## Sr₂GeSe₄ (P2₁/m)
SevenNet-l3i5 (machine-learned potential) results
E_form: -1.29 eV per atom

## Ba2SbZnN (P4/mmm)
HSE06 hybrid DFT results
remark: without LO-TO splitting
highest phonon wavenumber at q = 0 (without LO–TO splitting): 352 1/cm

## Zr₃O₂S (P6₃/mmc), with the lattice vectors of Zr₃C₂S
DFT-LDA results
density of electronic states g(E) within roughly 0.4 eV on either side of the Fermi level: 0.581 states/eV per atom

## VW (Fd3̄m), +0.75% equibiaxial strain in (111)
r2SCAN meta-GGA results
volume: 14.7 Å³/atom

## Sn₂Pb₉Si (P3m1)
GGA-PBEsol results
min. optical phonon freq. at Γ (imag. as negative): 11.95 1/cm

## ordered Hg₀.₂₅Mg₀.₇₅S (R3m)
HSE06 hybrid DFT results
calculated band gap Eg: 2.24 eV

## Sr2ScBiO6 (I4/m)
r²SCAN+D3(BJ) results
E_form: -2.73 eV per atom

## Na₂AgAuF₄ (Pm)
r2SCAN meta-GGA results
remark: doubtful: the cell and its end members may not have kept one structure
energy relative to the composition-weighted average of NaAgF₂ and NaAuF₂ in their P21/m forms: 18.36 meV per atom

## HfAgSi (P6̄m2)
HSE06 hybrid DFT results
density of electronic states g(E) within roughly 0.2 eV on either side of the Fermi level: 0.328 states/eV per atom
avg. Fermi velocity vF: 4.504 10⁵ m/s

## Li₂SrSe₂ (P3̄m1)
r2SCAN meta-GGA results
direction-averaged optical dielectric constant: 4.371
n∞ (orientational average): 2.091
birefringence n∥ − n⊥ relative to the optic axis: -0.003

## CsRbAu₂Te₂Se₄ (C2)
GGA-PBEsol results
bulk modulus K: 18 GPa

## Ag2CdZrS4 (I-42m), -1.5% biaxial strain in the (100) plane, other dimensions held
r2SCAN meta-GGA results
calculated minimum vertical band gap: 1.809 eV